DFT results

| crystal | space group | method | avg. NN distance at the Cu site (4 neighbors) [Å] |
|---|---|---|---|
| CuHg2GaSe3S | #8 | r2SCAN meta-GGA | 2.405 |
| ordered CuAsSe0.5S0.5 | #7 | r²SCAN+D3(BJ) | 2.460 |